tetragonal Hf2Ga (I4/mcm, #140) by r2SCAN meta-GGA -> width of the hyperbolic range of photon energy 0.00 eV, chroma C* 7, lightness L* 70, redness a* 5, yellowness b* -5, least plasma energy over polarisations 3.46 eV
tetragonal YMn4Ga4Al4 (I4/mmm, #139) by r2SCAN meta-GGA -> width of the hyperbolic range of photon energy 0.00 eV, chroma C* 2, lightness L* 74, redness a* 1, yellowness b* -1, least plasma energy over polarisations 3.66 eV
tetragonal Sr2CuMnO3S (P4/nmm, #129) by r2SCAN meta-GGA -> width of the hyperbolic range of photon energy 0.00 eV, chroma C* 2, lightness L* 48, redness a* 0.00, yellowness b* -2, share of sunlight that a flat surface absorbs 83 %
rhombohedral Sc8C3N (R-3m, #166) by r2SCAN meta-GGA -> width of the hyperbolic range of photon energy 0.00 eV, chroma C* 11, lightness L* 63, redness a* 10, yellowness b* 5, least plasma energy over polarisations 1.12 eV
trigonal Ru2CuAl3 (P-3m1, #164) by r2SCAN meta-GGA -> width of the hyperbolic range of photon energy 0.00 eV, chroma C* 4, lightness L* 77.2, redness a* 0.00, yellowness b* 4, least plasma energy over polarisations 4.84 eV
monoclinic Ni3Sn4 (C2/m, #12) by r2SCAN meta-GGA -> width of the hyperbolic range of photon energy 0.00 eV, chroma C* 4, lightness L* 79, redness a* 1, yellowness b* 4, least plasma energy over polarisations 3.54 eV
Ca4RhAu (C2/c) by r2SCAN meta-GGA -> width of the hyperbolic range of photon energy 0.00 eV, chroma C* 7, lightness L* 80, redness a* 0.00, yellowness b* 7, least plasma energy over polarisations 2.51 eV
orthorhombic Zr3Fe4Si4 (Immm, #71) by r2SCAN meta-GGA -> width of the hyperbolic range of photon energy 0.00 eV, chroma C* 3, lightness L* 76, redness a* 0.00, yellowness b* 3, least plasma energy over polarisations 1.38 eV
cubic WFe22B6 (F-43m, #216) by r2SCAN meta-GGA -> width of the hyperbolic range of photon energy 0.00 eV, chroma C* 3, lightness L* 80, redness a* 2, yellowness b* 2, least plasma energy over polarisations 2.74 eV
orthorhombic CaYSi2 (Amm2, #38) by r2SCAN meta-GGA -> width of the hyperbolic range of photon energy 0.00 eV, chroma C* 2, lightness L* 69, redness a* 0.00, yellowness b* -2, least plasma energy over polarisations 1.55 eV
monoclinic NbSe5 (C2/m, #12) by r2SCAN meta-GGA -> width of the hyperbolic range of photon energy 0.37 eV, chroma C* 2, lightness L* 73, redness a* -2, yellowness b* 0.0, least plasma energy over polarisations 1.07 eV
Ho2Hg (Pnma) by r2SCAN meta-GGA -> width of the hyperbolic range of photon energy 0.00 eV, chroma C* 10, lightness L* 79, redness a* -1, yellowness b* 10, least plasma energy over polarisations 1.52 eV